Simulation summary

[DFT-r2SCAN] a-In-Ga-O (cation ratio In:Ga = 3:1), O atom (bonded to 2 In and 2 Ga; 3.83 Å from the defect) at interstitial H (charge -1; as H on metal; nearest metals In at 1.8 Å, In at 2.2 Å, In at 2.5 Å, In at 3.0 Å and In at 3.1 Å) (remark: such values missed their lab check; a learned potential made the glass; usually not the lowest form at this charge; the sign means little, as η is near 1): ¹⁷O quadrupolar coupling constant C_Q = -3.06 MHz, ηQ = 0.94